Computed values

Task: estimate the RPBE//r²SCAN+rVV10 result for the etch step (*Si)2Si(OH)2 + H2O2(g) → (*Si)Si(OH)3 + *Si(OH) (H2O2 breaking the Si-Si back bond; once the site has reacted with 1 H2O) on Si(111) whose top-layer Si atoms each carry one H (1.15 nm² cell) (remark: not checked against measurements).
Answer: ΔE_rxn (separated reactants → product) -3.48 eV

Q: What does LAK on r²SCAN geometries give for an In atom (bonded to 5 O at 2.06 to 2.30 Å) in a-In–Ga–Zn–O with cation ratio In:Ga:Zn = 4:2:3 (defect-free, quenched sample 6) (remark: such values missed their lab check, which had only other elements; a learned potential made the glass)?
A: The ¹¹⁵In quadrupole coupling C_Q (eQV_zz/h) is 411 MHz.